[rev-vdW-DF2] RuO4* → RuO3* + O* on Ru(0001) precovered with 5.9 O/nm², supercell area of 1.02 nm² (remark: this method missed its lab check on clean surfaces' barriers; no saddle was found on the path; the clean surface's value is doubtful): energy of the proposed path's top less that on the clean surface, both relative to the gas = 1.12 eV